DFT results

With HISS+SOC, we obtain for the Pt-Rh-Ni-Al compound PtRhNiAl3 [P4mm] (uniaxial strain ∥ [110]: -1.2%) a calculated band gap of 0.00 eV.
Calculations on Mo2CoGe (molybdenum cobalt germanide) [F-43m] with LDA yield a calculated band gap of 0.00 eV.
With LDA, we obtain for the Ti-Rh-Au-Sn compound TiRhAuSn [F-43m] a calculated band gap of 0.00 eV.
Calculations on the Sc-Mn-Rh compound Sc2MnRh3 [Cmmm] with PBEsol+DMFT yield a calculated band gap of 0.00 eV.
With HSE06, we obtain for pyrite-type PbO2 (uniaxial strain ∥ [111]: +3%) a calculated band gap of 0.00 eV. As measured, unstrained PbO2 (β, P42/mnm) has an optical gap of 1.7 eV.
Calculations on RbCdCl2Br [P4/mmm] with GW (G₀W₀@HSE06) yield a calculated band gap of 3.80 eV.
Calculations on V4AlB5 (vanadium aluminum boride) [Amm2] with PBEsol yield a calculated band gap of 0.00 eV.
With HSE06, we obtain for MnHfF6 (manganese hafnium fluoride) [R-3] a calculated band gap of 5.82 eV.